Simulation summary

1. the aqueous cleavage of the Si-O bond of Si(OH)3-OSi(OH)3 (a cluster model of SiO2) by water (helped by NH3), 3 further explicit waters, etchant at 1 mol/L, associative path: B3LYP-D4/C-PCM (remark: this method missed its lab check) increase in Gibbs energy at 25 °C across the pair of points setting the barrier in ωB97M-V 48.5 kJ mol⁻¹
2. aqueous cleavage of the Si-N bond of Si(OH)3-N(SiH3)2 (a cluster model of silicon nitride) by HO2⁻ (keeping its O-O bond), 3 extra explicit H2O, [etchant] = 1 M, associative pathway: B3LYP-D4/C-PCM (remark: this method missed its lab check; ωB97M-V's Si-N barriers are far below those from measured etch rates) increase in Gibbs energy at 25 °C across the pair of points setting the barrier in ωB97M-V 80.6 kJ mol⁻¹
3. H3PO4-induced splitting of the Si–N bond in a water-solvated silicon nitride cluster (Si(NH2)(OH)2-N(SiH3)2), 3 extra explicit H2O, [etchant] = 1 M, associative pathway: B3LYP-D4/C-PCM (remark: this method missed its lab check; probably overstates the barrier, as another protonated group would leave first; ωB97M-V's Si-N barriers are far below those from measured etch rates) increase in Gibbs energy at 25 °C across the pair of points setting the barrier in ωB97M-V 39.4 kJ mol⁻¹
4. Si(OSiH3)(OH)2-OSiH3 + OH⁻ + N(CH3)4⁺ reaction (aqueous, Si-O cleavage, SiO2 cluster model), 3 more waters included explicitly, 1 mol dm⁻³ etchant with its components already associated, proceeds associatively: B3LYP-D4/C-PCM (remark: this method missed its lab check) increase in Gibbs energy at 25 °C across the pair of points setting the barrier in ωB97M-V 80.6 kJ mol⁻¹
5. the aqueous cleavage of the Ge-H bond of GeH2(GeH3)-H (a cluster model of germanium) by HF2⁻, 3 further explicit waters, etchant at 1 mol/L, direct path with no adduct: B3LYP-D4/C-PCM (remark: this method missed its lab check; ωB97M-V's barriers for Ge and SiGe are far above those from measured etch rates) increase in Gibbs energy at 25 °C across the pair of points setting the barrier in ωB97M-V 134.6 kJ mol⁻¹
6. the aqueous oxidation of the Ge-H bond of Ge(SiH3)2F-H (a cluster model of SiGe) by HO2⁻, 3 further explicit waters, etchant at 1 mol/L, multistep oxidation: B3LYP-D4/C-PCM (remark: this method missed its lab check; ωB97M-V's barriers for Ge and SiGe are far above those from measured etch rates) increase in Gibbs energy at 25 °C across the pair of points setting the barrier in ωB97M-V 92.5 kJ mol⁻¹
7. the aqueous oxidation of the Ga-As bond of Ga(OH)2(H2O)-AsH2 (a cluster model of GaAs) by H2O2, no further explicit waters, etchant at 1 mol/L, multistep oxidation: B3LYP-D4/C-PCM (remark: this method missed its lab check; B3LYP-D4 and ωB97M-V disagree, so the saddle may be misplaced; the metal has fewer neighbors than in many solids, so may react far more easily than its film; the metal may hold too few waters; ωB97M-V's barriers on metals are below measured ones) increase in Gibbs energy at 25 °C across the pair of points setting the barrier in ωB97M-V 84.6 kJ mol⁻¹
8. the aqueous cleavage of the Si-N bond of Si(OH)2-NH in the ring Si(OH)2NH(SiH2NH) (a cluster model of silicon nitride) by F⁻, 3 further explicit waters, etchant at 1 mol/L, associative path: B3LYP-D4/C-PCM (remark: this method missed its lab check; ωB97M-V's Si-N barriers are far below those from measured etch rates) increase in Gibbs energy at 25 °C across the pair of points setting the barrier in ωB97M-V 41.5 kJ mol⁻¹